Simulation summary

rhombohedral In3GaSb4 (space group R3m, no. 160) by PET-OMat-S (machine-learned potential) (remark: without LO-TO splitting) → highest Γ-point phonon frequency 192 1/cm
tetragonal Pt8Al2Te (space group P4/mmm, no. 123) by PBEsol → cell volume per atom 15.9 Å³/atom
SnGeSTe (space group Cm), -2% uniaxial strain along [010] by PBE → theoretical E_g (direct) 0.395 eV
monoclinic Pd3NiGe2Si2 (space group Pm, no. 6) by PBEsol → cell volume per atom 14.5 Å³/atom
monoclinic Fe3Co2Ni2 (space group Cm, no. 8) by MACE-MPA-0 (machine-learned potential) → wavenumber of the lowest-lying optical phonon at the Brillouin zone centre (negative if imaginary) 130.8 1/cm
tetragonal Sr3Ti2SnO9 (space group P4/mmm, no. 123) by r²SCAN (remark: doubtful) → direction-averaged hole mass m_h (harmonic mean) 1.190 m_e
WZ InP, +1% biaxial strain in the (0001) plane by GFN1-xTB (tight binding) → E_strained − E_unstrained 2.068 meV per atom, half-trace of the in-plane stress tensor (compression negative) 1.227 GPa
hexagonal VMnFe4 (space group P-6m2, no. 187), +3% biaxial strain in the (0001) plane, other dimensions held by WC (remark: doubtful: the average over energy may be far from the value at the Fermi level itself, and can even change the other way) → N(E) within ~0.4 eV of E_F 1.203 states/eV per atom, spin polarization P close to the Fermi level -3.57 %
orthorhombic Ga4P3As (space group Amm2, no. 38), +0.75% uniaxial strain along [100] by PBEsol → longest P–X distance (X = first-shell neighbor) 2.382 Å, avg. transverse strain ε_T -0.172 %
cubic BaSrFeBiO6 (space group F-43m, no. 216), +3.6% biaxial strain in the (001) plane by TPSS (remark: not the ground state; doubtful) → N(E) within ~0.2 eV of E_F 0.057 states/eV per atom, spin polarization P close to the Fermi level 13.69 %
monoclinic CoNi3Si8 (space group C2/m, no. 12), +1% uniaxial strain along [010] by PBE → N(E) within ~0.4 eV of E_F 0.196 states/eV per atom
Ru2Co4NiPt (space group P2/m) by MACE-MPA-0 (machine-learned potential) → cell volume per atom 12.5 Å³/atom
monoclinic GeHf3O8 (space group C2, no. 5) by PW91 (remark: doubtful) → direction-averaged hole mass m_h (harmonic mean) 1.861 m_e
trigonal InAl2Sb3 (space group P3m1, no. 156), +1% uniaxial strain along [0001], other dimensions held by PBEsol (remark: without LO-TO splitting) → highest Γ-point phonon frequency 312 1/cm
monoclinic NbMo2GeSi5 (space group Cm, no. 8) by revTPSS (remark: doubtful: it includes the strain energy of another functional's geometry) → E_form -0.58 eV atom⁻¹
tetragonal GeO2, -0.5% biaxial strain in the (001) plane by HSE06 → theoretical E_g (direct) 3.234 eV [expt.: unstrained GeO2 (rutile, P42/mnm): band gap 4.68 eV]
orthorhombic Sb2SiO5 (space group Imm2, no. 44) by PBE+D3(BJ) → cell volume per atom 15.2 Å³/atom
monoclinic K4CuAgP2 (space group C2/m, no. 12) by PBE → direction-averaged hole mass m_h (harmonic mean) 1.959 m_e
tetragonal PbSb2Te4 (space group I-4m2, no. 119) by PBEsol → theoretical bandgap energy 0.00 eV
cubic PdCd3 (space group Pm-3m, no. 221), on the lattice of PdAu3 by r²SCAN → theoretical bandgap energy 0.00 eV
rhombohedral InAl (space group R-3m, no. 166) by PBEsol (remark: doubtful: the k-mesh, or the interpolation on it, may be too coarse) → N(E) within ~0.2 eV of E_F 0.435 states/eV per atom, average Fermi velocity 13.68 10⁵ m/s
GeSi7 (space group Pmm2), +1.5% shear strain between [100] and [010] by PBEsol (remark: without LO-TO splitting) → highest Γ-point phonon frequency 502 1/cm
trigonal MgAl2 (space group P-3m1, no. 164) by PET-OMat-S (machine-learned potential) → wavenumber of the lowest-lying optical phonon at the Brillouin zone centre (negative if imaginary) 121.9 1/cm
fluorite-type MgF2 (space group Fm-3m, no. 225) by GW (G₀W₀@PBE) → theoretical bandgap energy 10.23 eV [expt.: MgF2 (P42/mnm): band gap 12.2 eV]